Calculated properties

Within Meep, on r²SCAN, BaPbTiNbO6 in F-43m, #216 (gap: HSE06, wavelength: 236, period: 94, width: 28, height: 143) is found to have a wire-grid polarizer extinction ratio at 236 nm of 47.7 dB and a wire-grid polarizer transmittance at 236 nm of 41 %.